Simulation summary

Compound  Symmetry  Case  Functional  Remark  Calculated band-gap energy [eV]  experiment
KHgS  C2/m  (001) surface, 14.2 Å film  PBE0@PBE  -  2.4  -
Co3Cu4  R3m, #160  (11-20) facet, 3.7-Å-thick slab  DFT (PBEsol)  -  0.0  -
WMo3Se4Te4  Cm, #8  freestanding sheet, 3-layer-thick film  HSEsol  -  0.6  -
SrCa2In2Ge  Cmcm, #63  (010) facet, 17.5-Å-thick slab  HSE06 hybrid DFT  -  0.0  -
SrRhO6At  P312, #149  -  HSE03  -  1.6  -
NbGeAs  P4/nmm  (100) surface, 10.7 Å film  DFT-LDA  -  0.0  -
LiCaSb  Pnma, #62  -  v2-sregTM  -  0.7  -
ceria (CeO2)  -  (111) facet, 6.2-Å-thick slab  optB88-vdW  -  1.1  bulk CeO2 (cubic, Fm-3m): band gap = 3.2 eV
RbInBr2  C2/c, #15  -  HSE06 hybrid DFT  doubtful: it relaxed to a cell whose proportions differ from the given one's by over 8%  3.0  -
Y2ZnSnN4  Pm, #6  -  N12-SX  -  1.2  -
Mo3CAs  Cmcm  -  r2SCAN+D3(BJ)-ATM  -  0.0  -
half-Heusler YbPdBi  -  (110) facet, 9.4-Å-thick slab  HSE06 hybrid DFT  -  0.0  -